RPBE run on Mo self-diffusion along the Σ17 (530)[001] symmetric tilt grain boundary in bcc Mo (remark: the same calculation in r2SCAN missed its lab check; may depend on the cell's width) finished: migration barrier of the Mo self-interstitial (along [3-50]) = 1.21 eV